Formula  Space group  Method  Energy above hull (E_hull) [meV per atom]  E_coh [eV per atom]  Volumetric mass density [g/cm^3]  Formation energy with SOC [eV per atom]
Tl2ScP2S7  C2  r2SCAN+rVV10  0.0  3.94  4.26  -0.788